r2SCAN+rVV10 with HSE06 band edges predicts that Pnma P2O5(100) on Amm2 BaTiO3(010) has a valence-band edge of P2O5 above that of BaTiO3 of -1.94 eV and a conduction-band edge of P2O5 above that of BaTiO3 of 2.15 eV.

r2SCAN+rVV10 with HSE06 band edges gives I4/mcm BaTe2(101) on Pnma MoO3(100) a valence-band edge of BaTe2 above that of MoO3 of 2.82 eV and a conduction-band edge of BaTe2 above that of MoO3 of 0.70 eV.

r2SCAN+rVV10 with HSE06 band edges gives a tetragonal InGaSb2(100) [zincblende (110)]/rhombohedral CaPdF6(01-12) stack a valence-band edge of InGaSb2 above that of CaPdF6 of 3.93 eV and a conduction-band edge of InGaSb2 above that of CaPdF6 of -0.39 eV.

r2SCAN+rVV10 with HSE06 band edges predicts that P-4m2 AlInAs2(001) [zincblende (100)] on P21/c NdS2(100) (remark: 4f levels left out) has a valence-band edge of AlInAs2 above that of NdS2 of 1.02 eV and a conduction-band edge of AlInAs2 above that of NdS2 of 1.40 eV.

r2SCAN+rVV10 with HSE06 band edges gives a monoclinic ScAl3N4(010) [wurtzite (11-20)]/trigonal ZrSe2(0001) stack a valence-band edge of ScAl3N4 above that of ZrSe2 of -0.60 eV and a conduction-band edge of ScAl3N4 above that of ZrSe2 of 3.59 eV.

r2SCAN+rVV10 with HSE06 band edges predicts that R-3c LaAlO3(0001) on P63/mmc K3Sb(0001) has a valence-band edge of LaAlO3 above that of K3Sb of -4.05 eV and a conduction-band edge of LaAlO3 above that of K3Sb of 0.33 eV.

r2SCAN+rVV10 with HSE06 band edges gives a cubic CaO(100)/matlockite-type PbBrF(001) stack a valence-band edge of CaO above that of PbBrF of 2.42 eV.

r2SCAN+rVV10 with HSE06 band edges gives a tetragonal TeO2(100)/cubic YN(100) stack a valence-band edge of TeO2 above that of YN of -1.65 eV and a conduction-band edge of TeO2 above that of YN of 1.41 eV.

r2SCAN+rVV10 with HSE06 band edges predicts that Pmc21 ScAlN2(010) [wurtzite (10-10)] on Pca21 ZrO2(100) has a valence-band edge of ScAlN2 above that of ZrO2 of 1.90 eV and a conduction-band edge of ScAlN2 above that of ZrO2 of 0.61 eV.

r2SCAN+rVV10 with HSE06 band edges predicts that F-43m InAs(110) on Fm-3m CsH(100) has a valence-band edge of InAs above that of CsH of 0.36 eV and a conduction-band edge of InAs above that of CsH of -2.57 eV.

r2SCAN+rVV10 with HSE06 band edges gives an orthorhombic SrCaSi(001)/hexagonal MoTe2(0001) stack a valence-band edge of SrCaSi above that of MoTe2 of 0.76 eV and a conduction-band edge of SrCaSi above that of MoTe2 of 0.39 eV.

r2SCAN+rVV10 with HSE06 band edges predicts that a scheelite-type CaZnF4(001)/orthorhombic Ta3N5(110) stack has a valence-band edge of CaZnF4 above that of Ta3N5 of -4.58 eV and a conduction-band edge of CaZnF4 above that of Ta3N5 of 1.01 eV.

r2SCAN+rVV10 with HSE06 band edges gives P63/mmc CuAlO2(11-20) on Pca21 HfO2(210) a valence-band edge of CuAlO2 above that of HfO2 of 1.79 eV and a conduction-band edge of CuAlO2 above that of HfO2 of -0.75 eV.

r2SCAN+rVV10 with HSE06 band edges predicts that a rhombohedral CdCN2(01-12)/spinel MgSc2S4(100) stack has a valence-band edge of CdCN2 above that of MgSc2S4 of 0.32 eV and a conduction-band edge of CdCN2 above that of MgSc2S4 of 1.31 eV.

r2SCAN+rVV10 with HSE06 band edges gives a tetragonal K2HgO2(001)/cubic HfO2(110) stack a valence-band edge of K2HgO2 above that of HfO2 of -0.75 eV and a conduction-band edge of K2HgO2 above that of HfO2 of -2.89 eV.

r2SCAN+rVV10 with HSE06 band edges gives a tetragonal ThOSe(001)/tetragonal InGaP2(001) [zincblende (100)] stack a valence-band edge of ThOSe above that of InGaP2 of -0.92 eV and a conduction-band edge of ThOSe above that of InGaP2 of -1.38 eV.

r2SCAN+rVV10 with HSE06 band edges gives a cubic PbS(111)/trigonal La2O2S(0001) stack a valence-band edge of PbS above that of La2O2S of 1.71 eV.

r2SCAN+rVV10 with HSE06 band edges predicts that P41212 SiO2(001) on Fd-3m MgSc2S4(100) has a valence-band edge of SiO2 above that of MgSc2S4 of -2.77 eV and a conduction-band edge of SiO2 above that of MgSc2S4 of 2.18 eV.

r2SCAN+rVV10 with HSE06 band edges predicts that a trigonal Si3N4(10-10)/orthorhombic antiperovskite Ca3AsN(100) stack has a valence-band edge of Si3N4 above that of Ca3AsN of -3.05 eV and a conduction-band edge of Si3N4 above that of Ca3AsN of 1.46 eV.

r2SCAN+rVV10 with HSE06 band edges gives a hexagonal CuAlO2(11-20)/orthorhombic ScAlN2(100) [wurtzite (11-20)] stack a valence-band edge of CuAlO2 above that of ScAlN2 of 0.15 eV and a conduction-band edge of CuAlO2 above that of ScAlN2 of -0.55 eV.

r2SCAN+rVV10 with HSE06 band edges predicts that an orthorhombic SrH2(100)/triclinic HfZrO4(001) [baddeleyite (001)] stack has a valence-band edge of SrH2 above that of HfZrO4 of 1.34 eV and a conduction-band edge of SrH2 above that of HfZrO4 of 0.19 eV.

r2SCAN+rVV10 with HSE06 band edges gives an orthorhombic Si2N2O(110)/rhombohedral Ga2O3(01-12) stack a valence-band edge of Si2N2O above that of Ga2O3 of 1.02 eV and a conduction-band edge of Si2N2O above that of Ga2O3 of 3.04 eV.

r2SCAN+rVV10 with HSE06 band edges predicts that P-3m1 La2O3(0001) on P-31m CaSb2O6(11-20) has a valence-band edge of La2O3 above that of CaSb2O6 of 0.95 eV and a conduction-band edge of La2O3 above that of CaSb2O6 of 1.42 eV.

r2SCAN+rVV10 with HSE06 band edges gives a zinc-blende BeTe(110)/orthorhombic CaSc2O4(001) stack a valence-band edge of BeTe above that of CaSc2O4 of 2.93 eV and a conduction-band edge of BeTe above that of CaSc2O4 of 0.11 eV.